Calculated properties

[r²SCAN+rVV10] acetone adsorbed on Si(111), with one H on each top Si atom, coverage 0.87 per nm², intact (remark: at best metastable, as a reacted form is lower in r2SCAN+rVV10): shortest nonbonded distance from adsorbate O to surface H = 2.69 Å